LuSbO4 in P4/nbm
functional: TASK
effective mass of electrons: 0.44 m₀